With r²SCAN, harmonic, we obtain for HfVGe (space group I4/mmm) (element: Ge) a r2SCAN wavenumber of the lowest Γ-point optical phonon (negative when imaginary) of 103 cm^-1, a frequency of the top phonon branch at Γ at the r2SCAN level, ignoring LO-TO splitting of 294 cm^-1, an ω_min at cell-doubling q-points (r2SCAN, negative if imaginary) of 47 cm^-1, a r2SCAN most negative phonon frequency (0 if no imaginary modes) of 0 cm^-1, a maximum phonon frequency (r2SCAN) of 306 cm^-1 and a ⟨ω_ph⟩ (r2SCAN) of 192 cm^-1.